LAK on r2SCAN geometries predicts that an O atom (bonded to 1 In, 1 Ga and 2 Zn at 1.85 to 2.22 Å) in non-crystalline InGaZnO4 (defect-free, quenched sample 5) (remark: such values missed their lab check; a learned potential made the glass) has a ¹⁷O quadrupole coupling constant (C_Q) of 2.52 MHz. DFT (r2SCAN) predicts that an O atom (bonded to 1 In and 3 Zn at 1.95 to 2.27 Å) (the higher in coupling of 2 such) in indium zinc oxide (amorphous, 1 In per 2 Zn) (defect-free, quenched sample 2) (remark: such values missed their lab check; a learned potential made the glass) has a ¹⁷O quadrupole coupling constant (C_Q) of -2.28 MHz and a quadrupole asymmetry parameter η of 0.38. LAK on r2SCAN geometries gives an O atom (bonded to 2 In and 1 Ga; 3.30 Å from the defect) at an O vacancy holding one H (charge +1; as H on metal; the missing O was bonded to 1 In and 3 Zn; nearest metals Zn at 1.8 Å, In at 2.1 Å, Zn at 2.3 Å, Zn at 2.5 Å and Zn at 3.6 Å) in amorphous 1:1:2 indium-gallium-zinc oxide (remark: such values missed their lab check; a learned potential made the glass) a ¹⁷O quadrupole coupling constant (C_Q) of 5.73 MHz. DFT (r2SCAN) gives an O atom (bonded to 1 Ga and 3 Zn; 2.90 Å from the defect) at an O vacancy (charge 0; the missing O was bonded to 1 In and 3 Zn; nearest metals Zn at 1.5 Å, Zn at 1.7 Å, In at 1.9 Å, Zn at 2.5 Å and Zn at 3.6 Å) in amorphous In-Ga-Zn oxide (In:Ga:Zn = 1:1:4) (remark: such values missed their lab check; a learned potential made the glass) a ¹⁷O quadrupole coupling constant (C_Q) of -2.79 MHz and a quadrupole asymmetry parameter η of 0.20. DFT (r2SCAN) predicts that an O atom (bonded to 1 In, 1 Ga and 2 Zn; 2.47 Å from the defect) at an O vacancy holding two H (charge 0; as two H on metals; the missing O was bonded to 3 In and 1 Zn; nearest metals Zn at 2.1 Å, In at 2.2 Å, In at 2.3 Å, In at 2.5 Å and Zn at 3.1 Å) in amorphous 4:2:3 indium-gallium-zinc oxide (remark: such values missed their lab check; a learned potential made the glass) has a ¹⁷O quadrupole coupling constant (C_Q) of -2.09 MHz and a quadrupole asymmetry parameter η of 0.83. LAK on r2SCAN geometries gives an O atom (bonded to 2 In and 1 Ga; 3.40 Å from the defect) at an O vacancy (charge +2; the missing O was bonded to 3 In; nearest metals In at 2.3 Å, In at 2.5 Å, In at 3.0 Å, In at 3.2 Å and In at 3.5 Å) in amorphous In-Ga-Zn oxide (In:Ga:Zn = 10:1:1) (remark: such values missed their lab check; a learned potential made the glass) a ¹⁷O quadrupole coupling constant (C_Q) of 6.42 MHz. LAK on r2SCAN geometries gives an O atom (bonded to 3 In and 1 Ga at 1.92 to 2.27 Å) in amorphous In-Ga-Zn oxide (In:Ga:Zn = 2:1:1) (defect-free, quenched sample 5) (remark: such values missed their lab check; a learned potential made the glass) a ¹⁷O quadrupole coupling constant (C_Q) of 3.59 MHz. LAK on r2SCAN geometries gives an O atom (bonded to 1 In and 2 Ga at 1.86 to 2.30 Å) in amorphous 1:2:1 indium-gallium-zinc oxide (defect-free, quenched sample 1) (remark: such values missed their lab check; a learned potential made the glass) a ¹⁷O quadrupole coupling constant (C_Q) of 4.62 MHz. HSE06 on r2SCAN geometries gives an O atom (bonded to 3 In and 1 Ga; 3.93 Å from the defect) at an O vacancy (charge +2; the missing O was bonded to 2 In and 1 Ga; nearest metals In at 2.2 Å, In at 2.5 Å, Ga at 3.0 Å, Ga at 3.1 Å and In at 3.3 Å) in amorphous 3:1:2 indium-gallium-zinc oxide (remark: such values missed their lab check; a learned potential made the glass; includes a lasting rearrangement of the glass) a ¹⁷O quadrupole coupling constant (C_Q) of 3.37 MHz. DFT (r2SCAN) predicts that an O atom (bonded to 3 Ga; 3.03 Å from the defect) at an O vacancy (charge +2; the missing O was bonded to 3 Ga; nearest metals Ga at 2.3 Å, Ga at 2.4 Å, Ga at 2.7 Å, Ga at 3.0 Å and Ga at 3.3 Å) in non-crystalline Ga2O3 (remark: such values missed their lab check; a learned potential made the glass) has a ¹⁷O quadrupole coupling constant (C_Q) of 4.27 MHz and a quadrupole asymmetry parameter η of 0.36.